First-principles data

crystal  space group  theory  mean atomic volume [Å³/atom]
triclinic TiCO3  P-1  r2SCAN+U+rVV10  11.4
Al2TiO5  Pnna  DFT-r2SCAN  9.2